Simulation summary

Ca<sub>2</sub>Pt<sub>3</sub>InGa<sub>4</sub> [P-4m2] / r²SCAN / average Bader volume per Ca atom 14.0 Å^3 / average Bader volume per Pt atom 27.3 Å^3 / average Bader volume per In atom 20.8 Å^3 / average Bader volume per Ga atom 16.3 Å^3
HfPdAuZn [F-43m] / r²SCAN / average Bader volume per Hf atom 12.9 Å^3 / average Bader volume per Pd atom 19.3 Å^3 / average Bader volume per Au atom 21.9 Å^3 / average Bader volume per Zn atom 12.9 Å^3